Calculated properties

Q: What does r2SCAN give for BaRh2(SeO3)4 (No. 13)?
A: The E_form is -1.18 eV/atom.

Task: estimate the r2SCAN result for MgPt3Zn2 (No. 65).
Answer: E_form -0.73 eV/atom

Task: estimate the r2SCAN result for LaIrCd (Cmcm).
Answer: E_form -0.59 eV/atom

Q: What does r2SCAN+rVV10 give for SrPb3I8 (No. 166)?
A: The E_form is -1.03 eV/atom.